DFT results

| crystal | space group | theory | remark | E_form [eV/atom] |
|---|---|---|---|---|
| Nb4W2CoCu | R-3m | hybrid DFT (HSE06) | doubtful: it includes the strain energy of another functional's geometry | 0.04 |
| Pb2Hg3Se2Te3 | C2/m | DFT (r2SCAN) | - | -0.24 |
| Al₄CdSb₄Te | R3m, rhombohedral | hybrid DFT (HSE06) | doubtful: it includes the strain energy of another functional's geometry | -0.33 |
| PbCdAu₂S₄ | Pmn2₁, orthorhombic | PET-OMat-S (machine-learned potential) | - | -0.17 |
| Al₈N₇As | Fmm2, orthorhombic | DFT-PBEsol | - | -1.20 |
| Zn₃Ni₂Zr | P6/mmm, hexagonal | hybrid DFT (HSE06) | doubtful: it includes the strain energy of another functional's geometry | -0.32 |
| BiCd₂SbO₆ | R3̄, rhombohedral | DFT-PBEsol | - | -1.31 |
| PdSn | P6/mmm | DFT (r2SCAN) | - | -0.38 |